Q: What does PBEsol give for Ba4S3Te in Pmmm?
A: The highest zone-center phonon frequency of the computed cell is 199.6 cm-1.

Q: What does HSE06 give for NaInRuH6 in P312?
A: The theoretical E_gap is 3.28 eV.

Q: What does r2SCAN give for Hf4AgCu in P4/mmm?
A: The ρ is 12.57 g/cm³, the average distance from each atom to its closest neighbor is 2.918 Å, the a is 3.181 Å, the c-axis length is 11.56 Å and the Ag-site bond length averaged over the 12 nearest neighbours is 3.061 Å.

Task: estimate the SevenNet-l3i5 (machine-learned potential) result for In4GaAs4Sb in R3m (remark: without LO-TO splitting).
Answer: maximum zone-center phonon frequency (no LO-TO splitting) 220 cm-1

Q: What does LDA give for L12 TiPt3 in Pm-3m?
A: The lowest q = 0 optical phonon frequency ν_opt (minus sign if imaginary) is 107.7 cm-1.

Task: estimate the MS-B86bl result for NiCrF6 in R-3 (remark: not the ground state; doubtful: it includes the strain energy of another functional's geometry).
Answer: formation energy -2.09 eV per atom

Q: What does PET-MAD-S 1.6+D3(BJ) (machine-learned potential) give for LiBa2CuSb2 in P-6m2?
A: The B0 is 40 GPa.

Q: What does WC give for CsCaAs in P4/nmm?
A: The formation energy is -1.04 eV per atom.

Task: estimate the r2SCAN result for Ba2ZnCu in P4/mmm.
Answer: near-Fermi-level density of states (DOS, window half-width ≈ 0.2 eV) 1.090 states/eV per atom, ħω_p (directional average) 4.585 eV, unscreened plasma energy in the basal plane 4.561 eV, intraband plasma frequency ωp (E ∥ c) 4.635 eV, product of resistivity and electron mean free path, averaged over directions 11.62 10⁻¹⁶ Ω m² and resistivity–mean free path product in the basal plane 11.45 10⁻¹⁶ Ω m²

Q: What does HSE06 give for CaP2 in P2_1/m (remark: doubtful: it relaxed to a cell whose proportions differ from the given one's by over 8%)?
A: The lowest q = 0 optical phonon frequency ν_opt (minus sign if imaginary) is 113.2 cm-1.

Q: What does PET-OMat-S (machine-learned potential) give for AlBP2 in P-4m2 (lattice parameters set to AlBAs2 values) (remark: without LO-TO splitting)?
A: The maximum zone-center phonon frequency (no LO-TO splitting) is 613 cm-1.

Q: What does G0W0+BSE give for zinc-blende BeS in F-43m (+1% biaxial strain in the (110) plane)?
A: The BSE refractive index at 589 nm is 2.457.

Task: estimate the PET-MAD-S 1.6 (machine-learned potential) result for Zr3HfN2 in Amm2.
Answer: formation energy -1.41 eV per atom

Task: estimate the r2SCAN result for RhNiZn2 in P4/mmm.
Answer: a 4.078 Å, c-axis length 3.010 Å, ρ 9.700 g/cm³ and average distance from each atom to its closest neighbor 2.534 Å

Task: estimate the r2SCAN+SOC result for TaHfInC in P-6m2 (lattice parameters set to TaNbInC values).
Answer: near-Fermi-level density of states (DOS, window half-width ≈ 0.2 eV) 0.292 states/eV per atom

Task: estimate the CAM-B3LYP result for SrGaAlS4 in P4/nbm.
Answer: theoretical E_gap 6.62 eV